Simulation summary

Crystal & Space group & Functional & Result \\
\hline
TcCuO4Br & C2/m, monoclinic & r2SCAN+U & average Cu Bader charge 0.99 e; average Tc Bader charge 2.60 e; average O Bader charge -0.84 e; average Br Bader charge -0.24 e \\
CaLa3Si8 & P-4m2 & r²SCAN & average Ca Bader charge 1.38 e; average La Bader charge 1.43 e; average Si Bader charge -0.71 e \\
In2Pd3Sr & P6/mmm, hexagonal & r²SCAN & average Sr Bader charge 1.41 e; average Pd Bader charge -0.68 e; average In Bader charge 0.31 e \\
In3Y2Si & Pmm2, orthorhombic & r²SCAN & average Y Bader charge 1.53 e; average In Bader charge -0.65 e; average Si Bader charge -1.10 e \\
NiCuGa & Cm & r²SCAN & average Ni Bader charge -0.25 e; average Cu Bader charge -0.06 e; average Ga Bader charge 0.31 e \\
Nb4Sr3O12 & Im-3, cubic & r²SCAN & average Sr Bader charge 1.64 e; average Nb Bader charge 2.70 e; average O Bader charge -1.31 e \\
C18H14I2N2O2 & P-1, triclinic & r2SCAN+rVV10 & average C Bader charge 0.15 e; average H Bader charge 0.15 e; average O Bader charge -1.24 e; average N Bader charge -1.33 e; average I Bader charge 0.12 e \\
IrZrSr2O6 & Fm-3m, cubic & r²SCAN & average Sr Bader charge 1.64 e; average Zr Bader charge 2.58 e; average Ir Bader charge 1.83 e; average O Bader charge -1.28 e \\
beta-RbMnCl3·2H2O & - & r2SCAN+U & average Rb Bader charge 0.88 e; average Mn Bader charge 1.52 e; average O Bader charge -1.26 e; average H Bader charge 0.62 e; average Cl Bader charge -0.78 e \\
PtNi5 & P-62m, hexagonal & r²SCAN & average Ni Bader charge 0.13 e; average Pt Bader charge -0.67 e \\
Ca3MgZn3 & P21/m & r²SCAN & average Ca Bader charge 1.21 e; average Mg Bader charge 1.20 e; average Zn Bader charge -1.61 e \\
Ti6V7 & R-3m & r²SCAN & average Ti Bader charge 0.70 e; average V Bader charge -0.60 e \\
SnGa2Ir & Cmcm, orthorhombic & r²SCAN & average Ir Bader charge -1.35 e; average Ga Bader charge 0.31 e; average Sn Bader charge 0.73 e \\
ZnAuZrSc & Pmm2, orthorhombic & r²SCAN & average Sc Bader charge 1.55 e; average Zr Bader charge 1.26 e; average Au Bader charge -1.69 e; average Zn Bader charge -1.13 e \\
Ga4Cr2Sc & I4/mmm, tetragonal & r²SCAN & average Sc Bader charge 1.46 e; average Cr Bader charge 0.45 e; average Ga Bader charge -0.59 e \\
C16H10N2O3 & P-1, triclinic & r2SCAN+rVV10 & average C Bader charge 0.26 e; average H Bader charge 0.09 e; average O Bader charge -1.19 e; average N Bader charge -0.79 e \\
Ir7Mg4Sb6 & Im-3m, cubic & r²SCAN & average Mg Bader charge 1.66 e; average Ir Bader charge -1.11 e; average Sb Bader charge 0.19 e \\
PtMn3Ti4 & Pmmm, orthorhombic & r²SCAN & average Ti Bader charge 1.25 e; average Mn Bader charge -1.02 e; average Pt Bader charge -1.95 e \\
Re2RbO4F7 & P2/c, monoclinic & r2SCAN+rVV10 & average Rb Bader charge 0.94 e; average Re Bader charge 3.22 e; average O Bader charge -0.72 e; average F Bader charge -0.64 e \\
Ba5Na2Br12 & C2/m, monoclinic & r2SCAN+rVV10 & average Na Bader charge 0.87 e; average Ba Bader charge 1.58 e; average Br Bader charge -0.80 e \\
SrPdBi & Pnma & r2SCAN+rVV10 & average Sr Bader charge 1.36 e; average Pd Bader charge -0.82 e; average Bi Bader charge -0.54 e \\
Zn3Mn4Sc2C3 & C2/c, monoclinic & r²SCAN & average Sc Bader charge 1.63 e; average Mn Bader charge 0.72 e; average Zn Bader charge -0.52 e; average C Bader charge -1.53 e \\
C28H18N4O8Zn2 & P-1, triclinic & r2SCAN+rVV10 & average N Bader charge -1.36 e; average H Bader charge 0.11 e; average Zn Bader charge 1.36 e; average C Bader charge 0.39 e; average O Bader charge -1.26 e \\
IrPdSb6 & C2/m & r2SCAN+rVV10 & average Ir Bader charge -0.87 e; average Pd Bader charge -0.52 e; average Sb Bader charge 0.23 e \\